Calculated properties

| Crystal | Space group | Functional | Calculated band gap [eV] |
|---|---|---|---|
| tetragonal PdLa2O2 | I4/mmm, no. 139 | HISS | 0.25 |